* bare TiN(100) surface, reaction Mo(CO)6 → Mo(CO)5* + CO* at a full inhibitor layer of butanal (bound by butanal → C4H7O* + ½ H2; 5.6 per nm²), less one molecule per cell,, 1.78 nm² supercell: r²SCAN+rVV10 (remark: other bonds change too; the inhibitors move aside, over an unknown barrier) Mo–C distance of the forming or breaking bond in the activated complex 3.25 Å, C–Ti distance of the forming or breaking bond in the activated complex 3.34 Å
* clean W(110), reaction AlEt3 → AlEt2* + Et* (AlEt3 = triethylaluminium) at a full inhibitor layer of aniline (bound by aniline → C6H6N* + ½ H2; 2.7 per nm²), less one molecule per cell,, 10 Pa gas pressure, 1.48 nm² cell: transition-state theory on optB88-vdW//r²SCAN+rVV10 (remark: not checked against measurements; the product can fall back, so it assumes a further step that takes 1 s; with estimated vibrations) log10 of the site-normalised net rate (s⁻¹) at 150 °C, parallel reactions not considered 2.2, log10 of the site-normalised net rate (s⁻¹) at 250 °C, parallel reactions not considered 1.8, log10 of the site-normalised net rate (s⁻¹) at 350 °C, parallel reactions not considered -0.1
* clean Cu(110), MoO2Cl2 adsorbed on a full inhibitor layer of aniline (bound by aniline → C6H6N* + ½ H2; 3.7 per nm²), 1.08 nm² supercell: rev-vdW-DF2//r²SCAN+rVV10 (remark: not checked against measurements; it binds more strongly between the inhibitors) molecular adsorption energy (negative if bound) -0.59 eV
* clean Cu(111) vs. SiOCH modelled as methylated a-SiO2 with 2.8 Si-CH3/nm² and 1.4 OH/nm², initial uptake of dicarbonyl(cyclopentadienyl)cobalt with no inhibitor, at 10 Pa precursor: transition-state theory on r²SCAN+rVV10 (no better than guessing on published processes) (remark: this method missed its lab check on sticking probabilities; first steps on ideal surfaces, not a film's selectivity; one patch of a glass that a learned potential made; the limits are for a further step that takes 1 s or no time; the slab may have a lower form; this approach missed its lab check on selectivity; uptake on Cu(111) may be too high) lower bound on log10(r_uptake on Cu(111) / r_uptake on SiOCH) at 350 °C 11.0, upper bound for the uptake rate on Cu(111) relative to that on SiOCH, as log10, at 350 °C 13.9
* Si0.5Ge0.5(100), with OH on each dimer's Si and H on its Ge, on alternate sides of the row, reaction Ge-H* + RuO4 → Ge-(RuO4·H)*, 1.22 nm² cell: HSE06-D3(BJ)//r²SCAN+rVV10 (remark: r2SCAN+rVV10 missed its lab check on barriers; a lower, reacted state exists; an electron probably moves on adsorption; its electronic state is in doubt; one random arrangement of the alloy) ETS − EIS, with the adsorbed state as initial state (IS) 0.14 eV
* amorphous Si3N4 with surface densities of 4.3 NH2 and 4.3 NH per nm², reaction N-H* + Mn(iPr-amd)2 → N-Mn(iPr-amd)* + HiPr-amd (Mn(iPr-amd)2 = bis(N,N'-diisopropylacetamidinato)manganese), 10 Pa gas pressure, 2.33 nm² cell: transition-state theory on rev-vdW-DF2//r²SCAN+rVV10 (remark: this method missed its lab check on sticking probabilities; a higher saddle may lie on the way; its edge-sharing tetrahedra may be unusually reactive; one patch of a glass that a learned potential made; the adsorbed molecule has a nearly broken bond; the slab has a lower form) activation energy for reaction out of the adsorbed state from the Arrhenius equation at 250 °C 0.02 eV, lg(k/s⁻¹) for the reaction starting from the adsorbed state, 250 °C 12.7
* hexagonal La2O3(0001) surface with a hydroxyl density of 10.0 OH/nm², reaction HfCl4 → HfCl3* + Cl* at a full inhibitor layer of aniline (bound by aniline + OH* → C6H6N* + H2O; 3.3 per nm²), less one molecule per cell,, 1.20 nm² supercell: optB88-vdW//r²SCAN+rVV10 (remark: not checked against measurements; from a constrained structure, not a true saddle; the inhibitors move aside, over an unknown barrier; the slab has a lower form; the surface has many forms, and lower ones may exist) ETS − E(separated reactants) -1.26 eV, ETS − EIS, with the adsorbed state as initial state (IS) 0.48 eV, change in transition-state energy due to the inhibitor (inhibited − uninhibited, most favorable site on each) 1.65 eV
* hydroxylated m-HfO2(-111) (2.3 terminal OH/nm², 2.3 bridging OH/nm²), reaction O-H* + Ru(EtCp)2 → O-Ru(EtCp)* + EtCpH (Ru(EtCp)2 = bis(ethylcyclopentadienyl)ruthenium) at a full inhibitor layer of (dimethylamino)trimethylsilane (bound by SiMe3(NMe2) + H* → SiC3H9* + C2H7N; 3.1 per nm²), 10 Pa gas pressure, 1.31 nm² cell: transition-state theory on HSE06-D3(BJ)//r²SCAN+rVV10 (remark: not checked against measurements; crowded by its periodic images; from a constrained structure, not a true saddle; the final products' energy is unknown; with estimated vibrations) log10 of the site-normalised net rate (s⁻¹) at 150 °C, parallel reactions not considered -69.4, log10 of the site-normalised net rate (s⁻¹) at 250 °C, parallel reactions not considered -56.3, log10 of the site-normalised net rate (s⁻¹) at 350 °C, parallel reactions not considered -47.5